Calculated properties

At the r²SCAN level, orthorhombic CuCo2(CN)3 in Cmc21 shows a formation energy per atom of 0.44 eV per atom.

At the r²SCAN+U level, tetragonal Ba3NiO4 in I4/mmm shows a formation energy per atom of -2.25 eV per atom.

At the r²SCAN level, CuCo3S4 in I-42m shows a formation energy per atom of -0.45 eV per atom.

At the r²SCAN+rVV10 level, monoclinic NiNbN2 in C2/m shows a formation energy per atom of -0.57 eV per atom.

At the r²SCAN+U level, tetragonal Rb2LiFeF6 in P4/mmm shows a formation energy per atom of -2.94 eV per atom.

According to GGA-PBE, rhombohedral EuHCl in R-3m has a formation energy per atom of -1.47 eV per atom.

At the GGA-PBE level, RbSbCl6 in P42/mcm shows a formation energy per atom of -1.05 eV per atom.

At the r²SCAN+U level, orthorhombic BeFe2O4 in Pnma shows a formation energy per atom of -2.06 eV per atom.

According to r²SCAN, tetragonal CoAl2 in I4/mmm has a formation energy per atom of -0.39 eV per atom.

As measured, PdBr2 (Pnnm) has a formation enthalpy of -104 kJ/mol (PdCl2 type). At the r²SCAN level, orthorhombic PdBr2 in Pnnm shows a formation energy per atom of -0.41 eV per atom.

Experimentally, Li8ZrO6 (R-3) has a formation enthalpy of -3564.8 kJ/mol (298 K). According to r²SCAN, rhombohedral Li8ZrO6 in R-3 has a formation energy per atom of -2.38 eV per atom.

According to r²SCAN+rVV10, monoclinic RbAu2Br7 in C2/c (ISPIN = 1) has a formation energy per atom of -0.55 eV per atom.

According to GGA-PBE, Li2HfN2 in P-3m1 has a formation energy per atom of -1.17 eV per atom.

At the r²SCAN level, half-Heusler ZrRhSb shows a formation energy per atom of -1.13 eV per atom.

According to GGA-PBE, hexagonal ScGa2 in P6/mmm has a formation energy per atom of -0.55 eV per atom.

At the r²SCAN+rVV10 level, tetragonal AgGaI4 in I-4 shows a formation energy per atom of -0.48 eV per atom.

At the r²SCAN level, tetragonal NaCu2GeTe4 in I-42m shows a formation energy per atom of -0.25 eV per atom.

According to r²SCAN+U, Li3V2O5 in P-1 has a formation energy per atom of -2.46 eV per atom.

At the GGA-PBE level, tetragonal KMnBi in P4/nmm shows a formation energy per atom of -0.09 eV per atom.

At the r²SCAN level, monoclinic Cu5Mn4F18 in C2 shows a formation energy per atom of -2.30 eV per atom.

At the r²SCAN+rVV10 level, tetragonal FeNi2Pt in P42/mmc shows a formation energy per atom of -0.23 eV per atom.

At the GGA-PBE level, Cr3SnN in Pm-3m shows a formation energy per atom of -0.13 eV per atom.

According to r²SCAN, cubic MgZrNi4 in F-43m has a formation energy per atom of -0.38 eV per atom.

According to r²SCAN+U, Ag2NiFeF7 in Imma has a formation energy per atom of -2.03 eV per atom.

At the optB86b-vdW level, monoclinic IrSeI in P21/c (ISPIN = 1) shows a formation energy per atom of 0.03 eV per atom.

At the GGA-PBEsol level, rhombohedral Fe4AlSi3 in R3 shows a formation energy per atom of -0.53 eV per atom.

At the r²SCAN level, tetragonal Ni2OsIr3 in P4/mmm (ISPIN = 1) shows a formation energy per atom of 0.04 eV per atom.

According to GGA-PBE, tetragonal Cr4PtCuAu2 in P4/mmm has a formation energy per atom of 0.00 eV per atom.

At the r²SCAN+U level, rhombohedral Cd4Fe16V3O32 in R3m shows a formation energy per atom of -1.70 eV per atom.

According to r²SCAN+U, monoclinic Lu2CoCrO6 in P21/c has a formation energy per atom of -2.89 eV per atom.

At the GGA-PBE level, tetragonal W5Pd4Si4 in I4/m shows a formation energy per atom of -0.20 eV per atom.

At the r²SCAN+U level, monoclinic Fe2VF6 in C2/m shows a formation energy per atom of -2.65 eV per atom.